DFT results

- NiAl [Pm-3m], in tension along [111], other stresses relaxed: r2SCAN distance between the Ni-Al neighbours that the load stretches most (at 0% tensile strain) 2.477 Å, distance between the Ni-Al neighbours that the load stretches most (at 1% tensile strain) 2.502 Å, distance between the Ni-Al neighbours that the load stretches most (at 2.5% tensile strain) 2.539 Å, distance between the Ni-Al neighbours that the load stretches most (at 5% tensile strain) 2.601 Å, distance between the Ni-Al neighbours that the load stretches most (at 7.5% tensile strain) 2.663 Å, distance between the Ni-Al neighbours that the load stretches most (at 10% tensile strain) 2.725 Å